Relaxed structures from a DFT study of SiH2I adsorbed on Si-terminated CoSi2(111) precovered with 3.4 acac per nm²

They can include metastable forms and reference structures, such as a clean host or a free molecule. Learned potentials proposed many of the starting structures, and made any amorphous part.

A slab (C25Co48H37IO10Si97), relaxed in rev-vdW-DF2 with the first 72 atoms held:
218
Lattice="13.1029 0 0 -6.5515 11.3475 0 0 0 30" pbc="T T F"
Si 4.368 0 6
Si 10.919 0 6
Si 1.092 1.891 6
Si 7.643 1.891 6
Si -2.184 3.783 6
Si 4.368 3.783 6
Si 1.092 5.674 6
Si 7.643 5.674 6
Si -2.184 7.565 6
Si 4.368 7.565 6
Si -5.46 9.456 6
Si 1.092 9.456 6
Co 2.184 0 6.772
Co 8.735 0 6.772
Co -1.092 1.891 6.772
Co 5.46 1.891 6.772
Co 2.184 3.783 6.772
Co 8.735 3.783 6.772
Co -1.092 5.674 6.772
Co 5.459 5.674 6.772
Co -4.368 7.565 6.772
Co 2.184 7.565 6.772
Co -1.092 9.456 6.772
Co 5.459 9.456 6.772
Si 0 0 7.544
Si 6.551 0 7.544
Si 3.276 1.891 7.544
Si 9.827 1.891 7.544
Si 0 3.783 7.544
Si 6.551 3.783 7.544
Si -3.276 5.674 7.544
Si 3.276 5.674 7.544
Si 0 7.565 7.544
Si 6.551 7.565 7.544
Si -3.276 9.456 7.544
Si 3.276 9.456 7.544
Si 2.184 0 9.088
Si 8.735 0 9.088
Si -1.092 1.891 9.088
Si 5.46 1.891 9.088
Si 2.184 3.783 9.088
Si 8.735 3.783 9.088
Si -1.092 5.674 9.088
Si 5.459 5.674 9.088
Si -4.368 7.565 9.088
Si 2.184 7.565 9.088
Si -1.092 9.456 9.088
Si 5.459 9.456 9.088
Co 0 0 9.861
Co 6.551 0 9.861
Co 3.276 1.891 9.861
Co 9.827 1.891 9.861
Co 0 3.783 9.861
Co 6.551 3.783 9.861
Co -3.276 5.674 9.861
Co 3.276 5.674 9.861
Co 0 7.565 9.861
Co 6.551 7.565 9.861
Co -3.276 9.456 9.861
Co 3.276 9.456 9.861
Si 4.368 0 10.633
Si 10.919 0 10.633
Si 1.092 1.891 10.633
Si 7.643 1.891 10.633
Si -2.184 3.783 10.633
Si 4.368 3.783 10.633
Si 1.092 5.674 10.633
Si 7.643 5.674 10.633
Si -2.184 7.565 10.633
Si 4.368 7.565 10.633
Si -5.46 9.456 10.633
Si 1.092 9.456 10.633
Si 13.038 0.002 12.154
Si 3.288 1.888 12.152
Si 9.858 1.89 12.184
Si -0.075 3.776 12.172
Si 6.491 3.783 12.15
Si -3.229 5.654 12.176
Si 3.301 5.696 12.163
Si -0.07 7.565 12.174
Si 6.476 7.562 12.164
Si -3.236 9.421 12.155
Si 3.328 9.473 12.179
Si -0.055 11.328 12.158
Co 1.063 1.89 12.867
Co 7.584 1.883 12.948
Co 1.056 5.671 12.886
Co 7.61 5.663 12.892
Co 7.617 9.446 12.864
Co 1.081 9.462 12.883
Co 10.929 0.018 13.14
Co 4.322 3.812 13.081
Co -2.218 11.301 13.078
Co 10.92 3.776 13.185
Co -2.194 7.539 13.162
Co 4.348 7.58 13.164
Si 2.115 3.78 13.513
Si 8.69 3.786 13.512
Si 2.119 7.568 13.486
Si 8.678 7.557 13.471
Si -4.43 11.346 13.461
Si 5.429 1.891 13.569
Si 2.15 11.337 13.551
Si 5.511 5.683 13.708
Si -0.984 1.903 13.814
Si -1.006 5.669 13.778
Si -1.007 9.436 13.753
Si 5.543 9.46 13.751
Si -5.054 9.447 15.128
Si 1.434 1.879 15.163
Si 8.189 1.887 15.216
Si 1.465 5.657 15.196
Si 8.04 5.656 15.201
Si 1.475 9.474 15.225
Si -1.606 11.345 15.344
Si 11.45 0.023 15.4
Si 4.892 3.775 15.361
Si -1.608 3.781 15.47
Si -1.657 7.556 15.472
Si 4.888 7.58 15.463
Co 2.725 0.024 15.613
Co -3.898 7.55 15.627
Co 2.659 7.57 15.631
Co 6.052 1.9 15.713
Co 2.679 3.749 15.692
Co 9.286 3.791 15.681
Co 9.231 0.004 15.762
Co 5.938 5.664 15.988
Co 5.957 9.473 16.034
Co -0.58 5.688 16.092
Co -0.617 9.451 16.073
Co -0.605 1.913 16.226
Si 3.767 1.878 16.509
Si 3.594 5.697 16.53
Si -2.892 9.484 16.516
Si 7.184 3.739 16.599
Si -2.941 5.705 16.599
Si 3.663 9.448 16.61
Si -5.836 11.271 16.631
Si 10.216 1.911 16.708
Si 7.164 7.6 16.706
Si 7.068 0.04 16.756
Si 0.695 3.753 16.795
Si 0.68 7.612 16.819
H -0.935 5.231 17.905
H 5.655 5.376 17.862
O -3.706 9.251 18.068
Si 12.391 0.886 18.215
O 4.322 1.796 18.182
O 3.284 5.672 18.303
O 3.282 9.266 18.274
O 7.254 3.61 18.379
O -3.244 5.734 18.383
H 4.873 11.132 18.359
O 6.928 0.239 18.487
O 7.007 7.573 18.465
O 0.844 3.782 18.624
O 0.817 7.551 18.601
H 2.084 0.287 18.793
C 5.387 4.887 18.823
C -1.157 4.9 18.944
H -1.322 9.346 19.069
C 4.017 1.028 19.211
C 4.072 5.096 19.184
C -3.385 8.768 19.227
C 6.362 4 19.254
C -2.447 5.263 19.32
H -1.615 7.625 19.286
H 2.09 1.897 19.5
I 9.794 1.982 19.457
C -0.131 4.124 19.451
C 3.482 8.943 19.519
C 2.586 0.917 19.564
H -0.133 1.196 19.558
C -1.958 8.627 19.599
C 6.356 0.122 19.655
C 7.47 7.751 19.681
H 5.538 9.551 19.749
C 1.36 7.569 19.787
C 5.008 0.39 19.951
C -4.404 8.282 20.059
C 2.596 8.103 20.184
C 4.576 9.618 20.28
H 2.371 4.895 20.442
H 5.553 7.138 20.448
H 1.287 10.118 20.413
H 4.336 10.694 20.364
H 2.417 0.448 20.543
C 3.438 4.662 20.466
C 6.487 3.431 20.628
H 3.566 3.577 20.609
H -0.321 6.464 20.577
H 5.965 2.461 20.674
H 9.016 5.205 20.682
C -2.994 5.277 20.71
H -1.823 8.707 20.687
H 7.546 3.236 20.85
C -0.052 3.59 20.849
C 6.599 7.183 20.771
C 0.69 10.975 20.754
H 4.676 0.006 20.919
C 0.512 7.072 20.933
H 7.97 0.414 21.022
H -0.907 2.916 21.027
H 0.873 3.023 20.998
H 6.916 6.151 20.991
H -4.147 8.155 21.114
H -2.725 6.231 21.201
H 2.813 7.963 21.245
H 10.515 4.454 21.308
H 3.906 5.168 21.326
H 4.668 9.198 21.288
H 6.048 4.095 21.383
H 0.109 7.929 21.5
H -0.107 4.402 21.59
H 1.124 6.49 21.638
H 0.115 10.704 21.65
H 6.688 7.767 21.697

A slab (C25Co48H37IO10Si97), relaxed in rev-vdW-DF2 with the first 72 atoms held:
218
Lattice="13.1029 0 0 -6.5515 11.3475 0 0 0 30" pbc="T T F"
Si 4.368 0 6
Si 10.919 0 6
Si 1.092 1.891 6
Si 7.643 1.891 6
Si -2.184 3.783 6
Si 4.368 3.783 6
Si 1.092 5.674 6
Si 7.643 5.674 6
Si -2.184 7.565 6
Si 4.368 7.565 6
Si -5.46 9.456 6
Si 1.092 9.456 6
Co 2.184 0 6.772
Co 8.735 0 6.772
Co -1.092 1.891 6.772
Co 5.46 1.891 6.772
Co 2.184 3.783 6.772
Co 8.735 3.783 6.772
Co -1.092 5.674 6.772
Co 5.459 5.674 6.772
Co -4.368 7.565 6.772
Co 2.184 7.565 6.772
Co -1.092 9.456 6.772
Co 5.459 9.456 6.772
Si 0 0 7.544
Si 6.551 0 7.544
Si 3.276 1.891 7.544
Si 9.827 1.891 7.544
Si 0 3.783 7.544
Si 6.551 3.783 7.544
Si -3.276 5.674 7.544
Si 3.276 5.674 7.544
Si 0 7.565 7.544
Si 6.551 7.565 7.544
Si -3.276 9.456 7.544
Si 3.276 9.456 7.544
Si 2.184 0 9.088
Si 8.735 0 9.088
Si -1.092 1.891 9.088
Si 5.46 1.891 9.088
Si 2.184 3.783 9.088
Si 8.735 3.783 9.088
Si -1.092 5.674 9.088
Si 5.459 5.674 9.088
Si -4.368 7.565 9.088
Si 2.184 7.565 9.088
Si -1.092 9.456 9.088
Si 5.459 9.456 9.088
Co 0 0 9.861
Co 6.551 0 9.861
Co 3.276 1.891 9.861
Co 9.827 1.891 9.861
Co 0 3.783 9.861
Co 6.551 3.783 9.861
Co -3.276 5.674 9.861
Co 3.276 5.674 9.861
Co 0 7.565 9.861
Co 6.551 7.565 9.861
Co -3.276 9.456 9.861
Co 3.276 9.456 9.861
Si 4.368 0 10.633
Si 10.919 0 10.633
Si 1.092 1.891 10.633
Si 7.643 1.891 10.633
Si -2.184 3.783 10.633
Si 4.368 3.783 10.633
Si 1.092 5.674 10.633
Si 7.643 5.674 10.633
Si -2.184 7.565 10.633
Si 4.368 7.565 10.633
Si -5.46 9.456 10.633
Si 1.092 9.456 10.633
Si 6.515 0.011 12.143
Si 3.273 1.895 12.136
Si 6.505 3.773 12.146
Si 3.3 5.704 12.145
Si -0.042 7.552 12.149
Si -3.268 9.426 12.132
Si 13.027 0.01 12.172
Si 9.849 1.894 12.181
Si -0.068 3.769 12.174
Si 9.848 5.602 12.168
Si 6.49 7.565 12.155
Si 3.291 9.515 12.181
Co 1.064 1.885 12.89
Co 1.082 5.675 12.87
Co 7.614 9.455 12.855
Co 7.595 1.895 12.998
Co 4.312 3.796 13.03
Co 7.584 5.647 12.965
Co -2.214 7.48 13.04
Co 1.035 9.479 12.993
Co -2.24 11.34 13.017
Co 4.341 7.629 13.079
Co 10.928 0.058 13.211
Co 10.94 3.735 13.234
Si 8.685 7.557 13.443
Si 2.129 0 13.491
Si 2.128 3.774 13.505
Si 2.141 7.573 13.492
Si -1.139 9.431 13.514
Si 8.71 0.018 13.59
Si 5.43 1.898 13.576
Si 8.715 3.776 13.563
Si 5.433 5.692 13.598
Si -0.992 5.639 13.743
Si 5.541 9.491 13.738
Si -0.945 1.89 13.87
Si 1.611 5.68 15.147
Si -4.961 9.409 15.114
Si 1.536 1.863 15.177
Si 4.997 0.007 15.265
Si 8.248 1.932 15.302
Si 4.969 3.796 15.293
Si 8.246 5.665 15.254
Si -1.536 7.522 15.306
Si 1.747 9.481 15.262
Si 5.015 7.579 15.355
Si 11.542 0.02 15.502
Si -1.497 3.754 15.515
Co -3.743 7.557 15.56
Co 2.826 7.559 15.618
Co -0.437 9.435 15.62
Co 2.756 3.754 15.672
Co 9.411 3.816 15.723
Co -3.758 11.292 15.654
Co 9.353 0.065 15.779
Co 6.079 1.915 15.753
Co 6.093 5.673 15.767
Co 6.062 9.456 16.017
Co -0.444 5.68 16.058
Co -0.436 1.868 16.377
Si -2.662 9.421 16.443
Si 3.761 1.842 16.516
Si 3.753 5.646 16.543
Si 0.68 7.616 16.598
Si 7.305 7.587 16.643
Si -5.806 11.239 16.598
Si 0.54 11.294 16.587
Si 0.727 3.839 16.703
Si 7.278 3.847 16.663
Si -2.693 5.763 16.679
Si 3.811 9.439 16.706
Si 10.398 1.991 16.831
H 5.286 3.197 17.722
H 5.373 6.832 17.744
H 8.281 1.412 17.908
O -2.514 8.773 18.054
O 1.157 8.203 18.174
O 3.485 1.779 18.306
O 3.47 5.571 18.349
O -2.846 5.966 18.385
O 3.647 9.59 18.43
O 0.118 11.091 18.354
O 7.4 4.015 18.485
O 7.487 7.642 18.453
Si -0.04 1.378 18.55
O 10.331 2.306 18.64
C 5.319 3.067 18.803
C 5.398 6.733 18.83
H 1.268 0.717 18.926
C 8.387 1.137 18.957
C 4.253 2.291 19.239
C 7.408 0.229 19.33
H 12.094 0.513 19.29
C 6.497 3.552 19.331
H 0.393 5.938 19.286
C 4.299 6.006 19.272
C 6.599 7.208 19.327
C -2.849 8.852 19.304
C 1.361 7.817 19.397
H -4.101 10.566 19.405
C 9.534 1.696 19.491
H -2.379 10.898 19.545
C -2.882 6.358 19.62
C 3.473 9.167 19.653
C -3.162 10.192 19.855
C 0.452 6.801 19.975
H -0.571 7.205 20.047
C -2.897 7.686 20.072
C 2.428 8.367 20.118
H 5.5 9.63 20.138
H 9.366 4.549 20.277
I 0.361 3.17 20.46
H -1.994 4.661 20.547
C -2.939 5.233 20.598
C 4.514 9.643 20.623
H 2.915 1.448 20.671
C 3.885 1.954 20.651
H 2.948 5.187 20.703
C 3.953 5.63 20.678
H -0.266 10.341 20.662
C 0.533 11.092 20.708
C 6.863 3.595 20.778
C 7.001 7.311 20.762
C 9.959 1.7 20.924
H -3.266 10.183 20.948
H 4.328 10.688 20.908
H 11.021 1.433 21.012
H 7.782 3.023 20.956
H 0.777 6.46 20.965
H 7.861 6.658 20.966
H 7.332 8.339 20.979
H 4.644 1.298 21.107
H 7.062 4.632 21.089
H 4.669 4.892 21.062
H -3.031 7.817 21.146
H 2.473 8.101 21.174
H 1.413 10.623 21.172
H 9.877 2.713 21.344
H 3.809 2.86 21.267
H 3.991 6.5 21.346
H 6.771 0.578 21.358
H 6.068 3.185 21.41
H 6.175 7.049 21.433
H 9.341 1.025 21.529
H 4.524 9.037 21.538
H -3.101 5.57 21.631

A slab (C25Co48H37IO10Si97), relaxed in rev-vdW-DF2 with the first 72 atoms held:
218
Lattice="13.1029 0 0 -6.5515 11.3475 0 0 0 30" pbc="T T F"
Si 4.368 0 6
Si 10.919 0 6
Si 1.092 1.891 6
Si 7.643 1.891 6
Si -2.184 3.783 6
Si 4.368 3.783 6
Si 1.092 5.674 6
Si 7.643 5.674 6
Si -2.184 7.565 6
Si 4.368 7.565 6
Si -5.46 9.456 6
Si 1.092 9.456 6
Co 2.184 0 6.772
Co 8.735 0 6.772
Co -1.092 1.891 6.772
Co 5.46 1.891 6.772
Co 2.184 3.783 6.772
Co 8.735 3.783 6.772
Co -1.092 5.674 6.772
Co 5.459 5.674 6.772
Co -4.368 7.565 6.772
Co 2.184 7.565 6.772
Co -1.092 9.456 6.772
Co 5.459 9.456 6.772
Si 0 0 7.544
Si 6.551 0 7.544
Si 3.276 1.891 7.544
Si 9.827 1.891 7.544
Si 0 3.783 7.544
Si 6.551 3.783 7.544
Si -3.276 5.674 7.544
Si 3.276 5.674 7.544
Si 0 7.565 7.544
Si 6.551 7.565 7.544
Si -3.276 9.456 7.544
Si 3.276 9.456 7.544
Si 2.184 0 9.088
Si 8.735 0 9.088
Si -1.092 1.891 9.088
Si 5.46 1.891 9.088
Si 2.184 3.783 9.088
Si 8.735 3.783 9.088
Si -1.092 5.674 9.088
Si 5.459 5.674 9.088
Si -4.368 7.565 9.088
Si 2.184 7.565 9.088
Si -1.092 9.456 9.088
Si 5.459 9.456 9.088
Co 0 0 9.861
Co 6.551 0 9.861
Co 3.276 1.891 9.861
Co 9.827 1.891 9.861
Co 0 3.783 9.861
Co 6.551 3.783 9.861
Co -3.276 5.674 9.861
Co 3.276 5.674 9.861
Co 0 7.565 9.861
Co 6.551 7.565 9.861
Co -3.276 9.456 9.861
Co 3.276 9.456 9.861
Si 4.368 0 10.633
Si 10.919 0 10.633
Si 1.092 1.891 10.633
Si 7.643 1.891 10.633
Si -2.184 3.783 10.633
Si 4.368 3.783 10.633
Si 1.092 5.674 10.633
Si 7.643 5.674 10.633
Si -2.184 7.565 10.633
Si 4.368 7.565 10.633
Si -5.46 9.456 10.633
Si 1.092 9.456 10.633
Si 6.549 0.005 12.172
Si 3.26 1.892 12.178
Si 9.826 1.893 12.181
Si 0.004 3.78 12.172
Si 6.548 3.784 12.176
Si 3.269 5.677 12.172
Si 9.827 5.651 12.179
Si 6.556 7.55 12.174
Si -0.004 7.576 12.169
Si -3.267 9.447 12.168
Si 3.284 9.476 12.176
Si -6.539 11.342 12.172
Co 4.362 0.003 12.932
Co 10.94 0.026 12.947
Co 1.071 1.883 12.946
Co 7.636 1.894 12.937
Co 4.358 3.785 12.937
Co -5.442 9.444 12.92
Co 10.934 3.753 12.977
Co 1.085 5.685 12.961
Co 7.65 5.665 12.986
Co -2.191 7.553 12.967
Co 4.364 7.566 12.962
Co 1.097 9.466 12.967
Si -1.102 5.67 13.62
Si 2.181 7.57 13.643
Si -1.097 9.46 13.634
Si 5.474 9.46 13.616
Si 8.751 0.013 13.672
Si 5.455 1.895 13.667
Si 2.174 3.779 13.659
Si 8.743 3.772 13.679
Si 5.45 5.665 13.65
Si 8.731 7.56 13.678
Si -4.363 11.341 13.675
Si -1.078 1.891 13.785
Si -5.412 9.438 15.226
Si 4.365 0.047 15.262
Si 10.977 0.019 15.259
Si 1.088 1.871 15.256
Si 7.635 1.897 15.258
Si -2.123 3.728 15.303
Si 4.318 3.746 15.272
Si 1.086 5.714 15.296
Si 4.371 7.536 15.312
Si -2.208 7.635 15.315
Si 1.127 9.533 15.325
Si 7.654 5.655 15.353
Co 5.447 1.898 15.95
Co 2.126 3.8 15.927
Co 5.451 5.596 15.913
Co -1.124 5.704 15.852
Co 2.184 7.625 15.909
Co 5.5 9.443 15.861
Co -1.057 9.543 15.889
Co 8.8 0.051 15.951
Co 8.796 3.772 15.956
Co 8.72 7.573 15.969
Co -4.353 11.342 15.957
Co -1.06 1.863 16.255
Si -0.068 7.606 16.592
Si -6.481 11.246 16.617
Si 3.171 1.937 16.732
Si 9.798 1.901 16.701
Si 6.648 3.709 16.728
Si 0.017 3.81 16.691
Si -3.267 5.667 16.738
Si 3.217 5.683 16.662
Si 6.452 7.513 16.665
Si -3.19 9.518 16.716
Si 3.376 9.532 16.682
Si 6.658 0.029 16.787
H 4.604 4.101 17.938
H 4.597 0.532 17.994
H 1.926 7.99 17.98
H 8.406 7.969 18.032
O -0.701 4.482 18.162
O -0.399 7.586 18.356
Si 12.094 1.412 18.467
O 2.814 2.013 18.543
O 6.909 3.595 18.55
O -3.302 5.764 18.499
O 3.059 5.903 18.46
O 6.051 7.617 18.454
O -3.049 9.657 18.54
O 3.52 9.693 18.485
O 6.862 0.024 18.626
C 4.823 4.5 18.928
H 11.938 0.02 19.013
C 4.756 0.888 19.012
C 1.656 8.438 18.954
C 8.116 8.495 18.961
H 0.083 1.983 19.331
C 3.921 5.463 19.345
C 0.34 8.19 19.273
C 6.798 8.281 19.311
H 1.471 3.958 19.407
C 6.073 4.119 19.407
C -0.498 4.815 19.401
C 2.64 9.322 19.381
C -4.011 9.373 19.388
C 6.024 0.588 19.472
C 3.677 1.645 19.457
C -2.817 5.749 19.709
I 10.058 2.243 19.987
C 0.824 4.569 20.048
C -1.537 5.387 20.126
H 1.313 5.537 20.232
H -1.13 9.398 20.193
H 8.348 6.371 20.378
H 5.064 8.532 20.519
C -0.405 8.623 20.488
C 6.119 8.813 20.531
H 6.18 9.913 20.547
H -4.665 10.975 20.63
C 3.838 6.068 20.711
H 3.164 6.933 20.692
C 2.799 9.901 20.749
C -4 10.094 20.697
C 6.542 0.862 20.845
H 7.585 1.206 20.791
C 6.556 4.269 20.814
C 9.337 6.178 20.797
H 3.703 10.517 20.801
C 3.338 2.064 20.853
H 7.522 3.764 20.932
H -0.982 7.773 20.881
H -2.99 10.451 20.93
H 2.248 1.987 20.987
H 3.607 3.121 21.009
H 0.677 4.07 21.019
H 1.946 10.553 20.976
H 6.689 5.333 21.061
H 4.827 6.385 21.066
H -1.352 5.505 21.196
H -3.406 7.104 21.275
H 0.263 9.005 21.269
H 5.936 1.615 21.359
H 3.452 5.337 21.442
H 5.826 3.868 21.533
H 6.592 8.437 21.454
H 2.828 9.113 21.518
H -4.371 9.459 21.512
H -0.038 11.291 21.454
H 3.841 1.452 21.61
H 9.277 5.402 21.575

A slab (C25Co48H35O10Si96), relaxed in rev-vdW-DF2 with the first 72 atoms held:
214
Lattice="13.1029 0 0 -6.5515 11.3475 0 0 0 30" pbc="T T F"
Si 4.368 0 6
Si 10.919 0 6
Si 1.092 1.891 6
Si 7.643 1.891 6
Si -2.184 3.783 6
Si 4.368 3.783 6
Si 1.092 5.674 6
Si 7.643 5.674 6
Si -2.184 7.565 6
Si 4.368 7.565 6
Si -5.46 9.456 6
Si 1.092 9.456 6
Co 2.184 0 6.772
Co 8.735 0 6.772
Co -1.092 1.891 6.772
Co 5.46 1.891 6.772
Co 2.184 3.783 6.772
Co 8.735 3.783 6.772
Co -1.092 5.674 6.772
Co 5.459 5.674 6.772
Co -4.368 7.565 6.772
Co 2.184 7.565 6.772
Co -1.092 9.456 6.772
Co 5.459 9.456 6.772
Si 0 0 7.544
Si 6.551 0 7.544
Si 3.276 1.891 7.544
Si 9.827 1.891 7.544
Si 0 3.783 7.544
Si 6.551 3.783 7.544
Si -3.276 5.674 7.544
Si 3.276 5.674 7.544
Si 0 7.565 7.544
Si 6.551 7.565 7.544
Si -3.276 9.456 7.544
Si 3.276 9.456 7.544
Si 2.184 0 9.088
Si 8.735 0 9.088
Si -1.092 1.891 9.088
Si 5.46 1.891 9.088
Si 2.184 3.783 9.088
Si 8.735 3.783 9.088
Si -1.092 5.674 9.088
Si 5.459 5.674 9.088
Si -4.368 7.565 9.088
Si 2.184 7.565 9.088
Si -1.092 9.456 9.088
Si 5.459 9.456 9.088
Co 0 0 9.861
Co 6.551 0 9.861
Co 3.276 1.891 9.861
Co 9.827 1.891 9.861
Co 0 3.783 9.861
Co 6.551 3.783 9.861
Co -3.276 5.674 9.861
Co 3.276 5.674 9.861
Co 0 7.565 9.861
Co 6.551 7.565 9.861
Co -3.276 9.456 9.861
Co 3.276 9.456 9.861
Si 4.368 0 10.633
Si 10.919 0 10.633
Si 1.092 1.891 10.633
Si 7.643 1.891 10.633
Si -2.184 3.783 10.633
Si 4.368 3.783 10.633
Si 1.092 5.674 10.633
Si 7.643 5.674 10.633
Si -2.184 7.565 10.633
Si 4.368 7.565 10.633
Si -5.46 9.456 10.633
Si 1.092 9.456 10.633
Si 6.53 0.012 12.134
Si 3.268 1.893 12.133
Si 9.818 1.886 12.15
Si 6.52 3.777 12.136
Si 9.81 5.648 12.135
Si 3.274 5.683 12.137
Si -0.03 7.56 12.13
Si 6.505 7.562 12.143
Si -3.284 9.452 12.127
Si 3.27 9.471 12.145
Si -0.037 3.774 12.152
Si 6.501 11.345 12.158
Co 7.604 9.458 12.934
Co 4.327 0.004 13.011
Co 1.061 1.881 12.97
Co 7.607 1.897 13.025
Co 4.329 3.786 13.023
Co 1.063 5.675 12.975
Co 7.595 5.657 13
Co -2.227 7.539 13.003
Co 1.051 9.469 13.005
Co 10.891 0 13.086
Co 10.897 3.773 13.071
Co 4.34 7.585 13.053
Si 2.161 3.777 13.508
Si 8.721 3.781 13.543
Si 2.161 7.576 13.5
Si 8.697 7.565 13.468
Si -1.121 9.452 13.49
Si -4.386 11.333 13.517
Si 8.713 0.012 13.553
Si -1.087 1.885 13.611
Si 5.445 1.898 13.555
Si -1.089 5.672 13.574
Si 5.442 5.678 13.565
Si 5.479 9.461 13.642
Si 1.848 1.848 15.197
Si 1.864 5.67 15.202
Si 8.405 5.671 15.235
Si -1.4 7.563 15.221
Si -4.775 9.424 15.195
Si 1.879 9.464 15.236
Si 5.135 0.014 15.25
Si 8.401 1.921 15.278
Si -1.384 3.795 15.301
Si 5.143 3.788 15.269
Si 5.152 7.548 15.298
Si 5.117 11.336 15.349
Co -3.585 7.558 15.542
Co 2.959 3.752 15.627
Co 2.982 7.557 15.592
Co -0.297 9.461 15.564
Co 9.497 0.033 15.684
Co 6.236 1.909 15.692
Co 9.554 3.814 15.663
Co 6.255 5.664 15.695
Co -3.595 11.282 15.668
Co -0.29 1.883 15.777
Co -0.279 5.696 15.75
Co 6.191 9.438 15.872
Si 3.967 1.84 16.547
Si 0.803 3.788 16.5
Si 3.97 5.646 16.545
Si 0.806 7.624 16.53
Si -2.477 9.404 16.463
Si 10.643 1.952 16.614
Si 7.432 3.84 16.634
Si -2.491 5.746 16.574
Si 7.435 7.566 16.6
Si 3.956 9.444 16.646
Si -5.768 11.323 16.555
Si 0.711 11.302 16.557
H 8.608 1.466 17.825
H 5.437 3.255 17.769
H 5.386 7.131 17.789
O -2.275 8.71 18.056
O 1.025 8.036 18.193
O 3.663 1.765 18.328
O 3.673 5.534 18.342
O -2.437 5.827 18.292
O 3.585 9.512 18.344
O 0.401 11.176 18.334
O 10.843 2.086 18.393
O 7.618 3.962 18.443
O 7.672 7.625 18.385
C 8.788 1.132 18.846
C 5.545 3.008 18.824
C 5.555 6.788 18.807
H 0.628 5.574 19.096
C 4.533 5.953 19.247
C 7.779 0.269 19.264
C 10.036 1.535 19.287
C 4.484 2.225 19.256
C 6.771 3.425 19.312
C 6.812 7.132 19.267
C 1.472 7.513 19.314
C -2.733 8.704 19.269
H -4.356 10.067 19.35
H -2.772 10.828 19.448
C -2.505 6.211 19.536
C 3.569 8.93 19.521
C -3.345 9.957 19.79
C 0.718 6.361 19.87
H 5.583 9.559 19.871
C -2.669 7.516 20.011
C 2.582 8.047 19.972
H -0.31 6.677 20.113
H 9.84 4.362 20.24
H -1.506 4.495 20.317
C -2.442 5.053 20.486
C 4.672 9.343 20.451
H 11.618 0.942 20.59
C 4.306 5.445 20.637
C 0.976 11.088 20.638
C 10.627 1.417 20.653
H 3.075 1.578 20.713
C 4.142 1.832 20.66
C 7.251 3.345 20.724
H 3.358 4.894 20.669
H 8.169 6.322 20.711
C 7.314 7.011 20.665
H -0.047 10.689 20.69
H 8.257 2.903 20.754
H 1.193 5.944 20.767
H 5.113 4.767 20.945
H -3.435 9.952 20.886
H 1.658 10.247 20.851
H 4.715 0.944 20.974
H 2.746 7.661 20.978
H 7.682 7.991 21.01
H 4.4 10.259 20.996
H 10.788 2.42 21.078
H -2.848 7.604 21.084
H 7.326 4.351 21.167
H 4.881 8.566 21.2
H 9.981 0.851 21.336
H 6.578 2.743 21.347
H 6.527 6.673 21.349
H 7.673 0.509 21.41
H 4.358 2.639 21.372
H 4.274 6.268 21.367
H -2.505 5.359 21.54
